First-principles data

With PBEsol, we obtain for titanium boride (Ti3B2) [No. 127] a bulk modulus of 190 GPa.
With r2SCAN, we obtain for RbCu2TaTe4 [Ama2] a bulk modulus of 19 GPa.
With r²SCAN+rVV10, we obtain for LaSc4Au5 [P4/mmm] a bulk modulus of 110 GPa.
Calculations on Cu2MgIn2S5 [C2221] with r²SCAN+rVV10 yield a bulk modulus of 73 GPa.
With r²SCAN+rVV10, we obtain for Mn5Ni8Sn3 intermetallic [No. 166] a bulk modulus of 156 GPa.
Calculations on Zr2Zn3Al intermetallic [No. 166] with r²SCAN+rVV10 yield a bulk modulus of 119 GPa.
With r²SCAN+rVV10, we obtain for Er2Mg3Ru intermetallic [No. 123] a bulk modulus of 55 GPa.
With r2SCAN, we obtain for CaSbO3 [No. 146] a bulk modulus of 83 GPa.